Calculated properties

With PET-MAD-S 1.6 (machine-learned potential), we obtain for ZrTi2AgN [P4/mmm, tetragonal] a volume per atom of 15 Å³/atom.